Task: estimate the PET-OMat-S (machine-learned potential) result for Ti<sub>3</sub>Te<sub>4</sub> (space group R-3).
Answer: lowest Γ-point phonon frequency excluding acoustic modes (imaginary reported as negative) 60.84 cm⁻¹